DFT results

## Cd3Hg2TeS4 (space group I-4m2), neutral Cd monovacancy
r2SCAN+rVV10 results
change of the net moment by a vacancy: 0.12 μB

## Cr2Si9C9P4(11-20) slab (space group R3m), no spin
r²SCAN results
work function: 4.72 eV

## ZnSnBi2 (space group I-42d)
r2SCAN+rVV10 results
volume: 34.1 Å³/atom

## Ni2Cu7Be8Pb (space group P4/nmm)
PBEsol, for its lowest face results
surface energy: 0.33 J/m²
work function: 4.14 eV

## Nb2Li6O7 (space group P-1)
HSE06 with spin-orbit coupling results
theoretical band gap: 1.29 eV

## Nb2O5 (space group Pnma)
r²SCAN results
theoretical band gap: 2.91 eV
measured: Nb2O5 (phase not stated): band gap 3.4 eV (n-type)

## Ta6Zr3C7 (space group P-31m)
GGA-PBEsol results
theoretical band gap: 0.00 eV

## Ta4Se2S5 (space group R3)
r2SCAN+rVV10 results
volume: 18.7 Å³/atom